crystal	system	theory	remark	result
pristine TiN(100)	tris(acetylacetonato)rhodium adsorbed, 1.78 nm² periodic slab model	transition-state theory on rev-vdW-DF2//r2SCAN+rVV10	not checked against measurements; crowded by its periodic images; the adsorbed molecule has a nearly broken bond	Arrhenius parameter E_a of molecular desorption at 250 °C 3.69 eV; log10 of the first-order rate constant for molecular desorption in s⁻¹ at 150 °C -24.6; log10 of the first-order rate constant for molecular desorption in s⁻¹ at 250 °C -16.1; log10 of the first-order rate constant for molecular desorption in s⁻¹ at 350 °C -10.5; log10 of the first-order rate constant for molecular desorption in s⁻¹ at 450 °C -6.4
pristine NiAl(110)	MoOCl4 adsorbed, 0.92 nm² periodic slab model	transition-state theory on rev-vdW-DF2//r2SCAN+rVV10	not checked against measurements	Arrhenius parameter E_a of molecular desorption at 250 °C 2.68 eV; log10 of the first-order rate constant for molecular desorption in s⁻¹ at 150 °C -14.8; log10 of the first-order rate constant for molecular desorption in s⁻¹ at 250 °C -8.7; log10 of the first-order rate constant for molecular desorption in s⁻¹ at 350 °C -4.6; log10 of the first-order rate constant for molecular desorption in s⁻¹ at 450 °C -1.6
Ru(0001) (clean surface)	(cyclopentadienyl)tris(dimethylamido)hafnium adsorbed on a full inhibitor layer of (dimethylamino)dimethyl(octyl)silane (bound by SiMe2(nOct)(NMe2) → SiC12H28N* + ½ H2; 1.9 per nm²), less one molecule per cell,, 1.57 nm² periodic slab model	transition-state theory on r2SCAN+rVV10	not checked against measurements; a better pose may have been missed; the inhibitors move aside, over an unknown barrier; the reference layer relaxed to a lower form; with estimated vibrations	Arrhenius parameter E_a of molecular desorption at 250 °C 1.33 eV; lg(A/s⁻¹) for desorption of the undissociated molecule, T = 250 °C 19.1; log10 of the first-order rate constant for molecular desorption in s⁻¹ at 150 °C 3.3; log10 of the first-order rate constant for molecular desorption in s⁻¹ at 250 °C 6.3; log10 of the first-order rate constant for molecular desorption in s⁻¹ at 350 °C 8.4
amorphous SiO2 with 4.1 OH per nm², carrying the product of O-H* + Mo(MeCp)(CO)2(NO) → O-Mo(CO)2(NO)* + MeCpH	H2 adsorbed, 1.45 nm² cell	transition-state theory on ωB97M-V//r2SCAN+rVV10	not checked against measurements; one patch of a glass that a learned potential made; the slab has a lower form	Arrhenius parameter E_a of molecular desorption at 250 °C 0.23 eV; log10 of the first-order rate constant for molecular desorption in s⁻¹ at 150 °C 12.1; log10 of the first-order rate constant for molecular desorption in s⁻¹ at 250 °C 12.6; log10 of the first-order rate constant for molecular desorption in s⁻¹ at 350 °C 13.0
amorphous InGaZnO4 with 6.9 OH per nm²	(1-ethyl-1,4-cyclohexadiene)(ethylbenzene)ruthenium adsorbed, 1.16 nm² cell	transition-state theory on optB88-vdW//r2SCAN+rVV10	not checked against measurements; crowded by its periodic images; one patch of a glass that a learned potential made; the slab has a lower form	Arrhenius parameter E_a of molecular desorption at 250 °C 1.27 eV; log10 of the first-order rate constant for molecular desorption in s⁻¹ at 150 °C 3.3; log10 of the first-order rate constant for molecular desorption in s⁻¹ at 250 °C 6.2; log10 of the first-order rate constant for molecular desorption in s⁻¹ at 350 °C 8.2; log10 of the first-order rate constant for molecular desorption in s⁻¹ at 450 °C 9.5
hydroxylated monoclinic ZrO2(-111), with 4.5 bridging OH per nm²	MoO2Cl2 adsorbed on a full inhibitor layer of butanethiol (bound by BuSH + OH* → C4H9S* + H2O; 3.0 per nm²), 1.33 nm² cell	transition-state theory on optB88-vdW//r2SCAN+rVV10	not checked against measurements; with estimated vibrations	Arrhenius parameter E_a of molecular desorption at 400 °C 1.96 eV; log10 of the first-order rate constant for molecular desorption in s⁻¹ at 250 °C -0.2; log10 of the first-order rate constant for molecular desorption in s⁻¹ at 400 °C 4.0; log10 of the first-order rate constant for molecular desorption in s⁻¹ at 550 °C 6.7
bare tetragonal W₂N(001), β-Mo₂N-type	HfCl4 adsorbed, 1.46 nm² periodic slab model	transition-state theory on rev-vdW-DF2//r2SCAN+rVV10	not checked against measurements; its electronic state is in doubt; the slab has a lower form	Arrhenius parameter E_a of molecular desorption at 250 °C 3.90 eV; log10 of the first-order rate constant for molecular desorption in s⁻¹ at 150 °C -27.7; log10 of the first-order rate constant for molecular desorption in s⁻¹ at 250 °C -18.8; log10 of the first-order rate constant for molecular desorption in s⁻¹ at 350 °C -12.8; log10 of the first-order rate constant for molecular desorption in s⁻¹ at 450 °C -8.5
amorphous MoO3 with 4.1 OH per nm² (a model of molybdenum's native oxide)	MoO2Cl2 adsorbed on a full inhibitor layer of ethanol (bound by EtOH + OH* → C2H5O* + H2O; 3.4 per nm²), less one molecule per cell,, 1.46 nm² cell	transition-state theory on ωB97M-V//r2SCAN+rVV10	not checked against measurements; one patch of a glass that a learned potential made; with estimated vibrations	Arrhenius parameter E_a of molecular desorption at 400 °C 0.69 eV; log10 of the first-order rate constant for molecular desorption in s⁻¹ at 250 °C 11.5; log10 of the first-order rate constant for molecular desorption in s⁻¹ at 400 °C 13.0
a-Al₂O₃ (7.2 OH/nm²)	(cyclopentadienyl)indium adsorbed on a full inhibitor layer of aniline (bound by aniline + OH* → C6H6N* + H2O; 4.5 per nm²), less one molecule per cell,, 1.11 nm² periodic slab model	transition-state theory on HSE06-D3(BJ)//r2SCAN+rVV10	not checked against measurements; one patch of a glass that a learned potential made; the slab has a lower form; with estimated vibrations	Arrhenius parameter E_a of molecular desorption at 250 °C 0.37 eV; log10 of the first-order rate constant for molecular desorption in s⁻¹ at 150 °C 11.6; log10 of the first-order rate constant for molecular desorption in s⁻¹ at 250 °C 12.5; log10 of the first-order rate constant for molecular desorption in s⁻¹ at 350 °C 13.1
Cu(110) (clean surface)	bis(ethylcyclopentadienyl)ruthenium adsorbed, 1.08 nm² periodic slab model	transition-state theory on rev-vdW-DF2//r2SCAN+rVV10	this method missed its lab check on desorption; crowded by its periodic images	Arrhenius parameter E_a of molecular desorption at 250 °C 0.88 eV; log10 of the first-order rate constant for molecular desorption in s⁻¹ at 150 °C 6.6; log10 of the first-order rate constant for molecular desorption in s⁻¹ at 250 °C 8.6; log10 of the first-order rate constant for molecular desorption in s⁻¹ at 350 °C 9.9; log10 of the first-order rate constant for molecular desorption in s⁻¹ at 450 °C 10.9
Pt(111) (clean surface)	MoCl5 adsorbed on a full inhibitor layer of butanal (bound by butanal → C4H7O* + ½ H2; 5.4 per nm²), 1.67 nm² periodic slab model	transition-state theory on rev-vdW-DF2//r2SCAN+rVV10	not checked against measurements; the adsorbed precursor is ionized, so this holds only at about one per cell; the reference layer relaxed to a lower form; with estimated vibrations	Arrhenius parameter E_a of molecular desorption at 400 °C 0.62 eV; log10 of the first-order rate constant for molecular desorption in s⁻¹ at 250 °C 10.9; log10 of the first-order rate constant for molecular desorption in s⁻¹ at 400 °C 12.2; log10 of the first-order rate constant for molecular desorption in s⁻¹ at 550 °C 13.1
a-HfO₂ (6.7 OH/nm²)	trimethylindium adsorbed on a full inhibitor layer of aniline (bound by aniline + OH* → C6H6N* + H2O; 4.2 per nm²), less one molecule per cell,, 1.19 nm² periodic slab model	transition-state theory on HSE06-D3(BJ)//r2SCAN+rVV10	not checked against measurements; one patch of a glass that a learned potential made; with estimated vibrations	Arrhenius parameter E_a of molecular desorption at 250 °C 0.72 eV; log10 of the first-order rate constant for molecular desorption in s⁻¹ at 150 °C 7.7; log10 of the first-order rate constant for molecular desorption in s⁻¹ at 250 °C 9.4; log10 of the first-order rate constant for molecular desorption in s⁻¹ at 350 °C 10.5
bare Rh(111)	bis(ethylcyclopentadienyl)ruthenium adsorbed, 0.99 nm² cell	transition-state theory on r2SCAN+rVV10	crowded by its periodic images; r2SCAN+rVV10's magnetism here may be an artefact; the adsorbed molecule has a nearly broken bond	Arrhenius parameter E_a of molecular desorption at 250 °C 2.69 eV; lg(A/s⁻¹) for desorption of the undissociated molecule, T = 250 °C 18.5; log10 of the first-order rate constant for molecular desorption in s⁻¹ at 150 °C -13.6; log10 of the first-order rate constant for molecular desorption in s⁻¹ at 250 °C -7.4; log10 of the first-order rate constant for molecular desorption in s⁻¹ at 350 °C -3.3; log10 of the first-order rate constant for molecular desorption in s⁻¹ at 450 °C -0.3
amorphous Si₃N₄ with surface densities of 4.3 NH₂ and 4.3 NH per nm²	tetrakis(dimethylamido)hafnium adsorbed on a full inhibitor layer of 1,2-ethanedithiol (bound by ethanedithiol + NH2* → C2H5S2* + NH3; 3.4 per nm²), less one molecule per cell,, 1.16 nm² periodic slab model	transition-state theory on ωB97M-V//r2SCAN+rVV10	not checked against measurements; one patch of a glass that a learned potential made; the reference layer relaxed to a lower form; the slab has a lower form; with estimated vibrations	Arrhenius parameter E_a of molecular desorption at 250 °C 1.02 eV; log10 of the first-order rate constant for molecular desorption in s⁻¹ at 150 °C 8.2; log10 of the first-order rate constant for molecular desorption in s⁻¹ at 250 °C 10.5; log10 of the first-order rate constant for molecular desorption in s⁻¹ at 350 °C 12.1
Ir(111) (clean surface)	bis(ethylcyclopentadienyl)ruthenium adsorbed on a full inhibitor layer of aniline (bound by aniline → aniline*; 1.3 per nm²), 1.59 nm² periodic slab model	transition-state theory on r2SCAN+rVV10	not checked against measurements; with estimated vibrations	Arrhenius parameter E_a of molecular desorption at 250 °C 1.26 eV; lg(A/s⁻¹) for desorption of the undissociated molecule, T = 250 °C 18.2; log10 of the first-order rate constant for molecular desorption in s⁻¹ at 150 °C 3.2; log10 of the first-order rate constant for molecular desorption in s⁻¹ at 250 °C 6.1; log10 of the first-order rate constant for molecular desorption in s⁻¹ at 350 °C 8.0
amorphous WO₃ with 4.1 OH/nm² (model of the native oxide on W)	tetrakis(dimethylamido)hafnium adsorbed on a full inhibitor layer of butylphosphonic acid (bound by BuPO3H2 + OH* → PC4H10O3* + H2O; 1.4 per nm²), less one molecule per cell,, 1.46 nm² periodic slab model	transition-state theory on optB88-vdW//r2SCAN+rVV10	not checked against measurements; one patch of a glass that a learned potential made; with estimated vibrations	Arrhenius parameter E_a of molecular desorption at 250 °C 1.45 eV; log10 of the first-order rate constant for molecular desorption in s⁻¹ at 150 °C 5.4; log10 of the first-order rate constant for molecular desorption in s⁻¹ at 250 °C 8.7; log10 of the first-order rate constant for molecular desorption in s⁻¹ at 350 °C 10.9